| crystal | space group | system | functional | remark | Hf-177 isotropic HFCC [MHz] | ¹⁷⁷Hf anisotropic hyperfine parameter b (A∥ = a + 2b) [MHz] |
|---|---|---|---|---|---|---|
| monoclinic HfO2 | P21/c | Sr on Hf's site next to W on Hf's site, charge +1, spin 1/2, about C1 symmetry, nucleus: Hf with 7 O at 2.04 to 2.27 Å, 3.89 Å from the atom with the most spin | DFT-HSE06 | this charge is never the stable one; the isotropic part lacks core polarization | 5.35 | 2.83 |